Formula; Space group; Case; Theory; Substitution energy [eV]
TiGeO₄; P2₁2₁2, no. 18; Si_Ge, 1 of 8 replaced; r2SCAN; -2.76
SrRu₂IrGa₄; R3̄m, no. 166; Pt_Ir, 1 of 4 replaced; PBEsol; -0.48